{"formula": "Bi adatom on a freestanding 2H-WS₂ monolayer", "xc": "DFT-HSE06", "stable charge state at midgap Fermi level [e]": 0.00, "maximum stable charge state [e]": 1, "lowest thermodynamically stable charge state [e]": 0.00}
{"formula": "Re substituting for S in free-standing monolayer 2H-MoS₂", "xc": "DFT-HSE06", "remark": "a charge is only barely stable", "stable charge state at midgap Fermi level [e]": 0.00, "maximum stable charge state [e]": 1, "lowest thermodynamically stable charge state [e]": 0.00}
{"formula": "inner-site O_N defect in an isolated MoSi₂N₄ monolayer", "xc": "DFT-HSE06", "stable charge state at midgap Fermi level [e]": 1, "maximum stable charge state [e]": 1, "lowest thermodynamically stable charge state [e]": 0.00}
{"formula": "adatom of Ti on the S face of free-standing Janus 2H-WSSe monolayer", "xc": "dielectric-dependent range-separated hybrid r²SCAN", "stable charge state at midgap Fermi level [e]": 0.00, "maximum stable charge state [e]": 2, "lowest thermodynamically stable charge state [e]": 0.00}
{"formula": "vacancy of Se beside a vacancy of Se across the layer in free-standing monolayer SnSe (puckered)", "xc": "r²SCAN+rVV10", "stable charge state at midgap Fermi level [e]": 0.00}
{"formula": "Cl_Se + V_Se pair on opposite faces of a free-standing 2H-WSe₂ monolayer", "xc": "rev-vdW-DF2", "stable charge state at midgap Fermi level [e]": 0.00}
{"formula": "O_Se + V_Se (same atomic plane) in a free-standing 2H-MoSe₂ ML", "xc": "r²SCAN+rVV10", "stable charge state at midgap Fermi level [e]": 0.00}
{"formula": "monolayer 1T-SnSe₂ (free-standing) containing OH_Se", "xc": "r²SCAN+rVV10", "stable charge state at midgap Fermi level [e]": 1}
{"formula": "Pd substituting for Mo in free-standing monolayer 2H-MoTe₂", "xc": "DFT-HSE06", "stable charge state at midgap Fermi level [e]": 0.00, "maximum stable charge state [e]": 1, "lowest thermodynamically stable charge state [e]": -1}
{"formula": "P-for-S substitution in suspended single-layer SnS with puckered (phosphorene-like) structure", "xc": "DFT-HSE06", "stable charge state at midgap Fermi level [e]": -1, "maximum stable charge state [e]": 1, "lowest thermodynamically stable charge state [e]": -1}
{"formula": "H adatom on a freestanding 1T-phase ZrSe₂ monolayer", "xc": "rev-vdW-DF2", "stable charge state at midgap Fermi level [e]": 1}
{"formula": "Sn-site Si in free-standing 1T-SnS₂ single layer", "xc": "r²SCAN+rVV10", "remark": "a further charge may be stable", "stable charge state at midgap Fermi level [e]": 0.00}
{"formula": "C on Cl's site in free-standing monolayer ZrNCl (β)", "xc": "dielectric-dependent range-separated hybrid r²SCAN", "remark": "a further charge may be stable", "stable charge state at midgap Fermi level [e]": 1, "maximum stable charge state [e]": 2, "lowest thermodynamically stable charge state [e]": -1}
{"formula": "W on an inner site of N in free-standing monolayer WSi2N4", "xc": "rev-vdW-DF2", "stable charge state at midgap Fermi level [e]": 0.00}
{"formula": "P on S's site in free-standing monolayer 1T-ZrS2", "xc": "r²SCAN+rVV10", "remark": "a further charge may be stable", "stable charge state at midgap Fermi level [e]": -1}
{"formula": "Pt_ad on free-standing ML h-BN", "xc": "r²SCAN+rVV10", "stable charge state at midgap Fermi level [e]": 0.00}